compound  case  functional  remark  1-sigma scatter of the oxygen 1s core-electron binding energy shift (ΔCEBE) across 30 sites [eV]
amorphous In-Zn-O with In:Zn = 5:1  O atom (of those within 4 Å) whose 1s level changes most at interstitial H (charge -1)  HSE06 ΔSCF on r²SCAN geometries  not checked against measurements; a learned potential made the glass; some sites aren't minima in HSE06; some sites include a lasting rearrangement of the glass; most sites probably have a lower form  0.32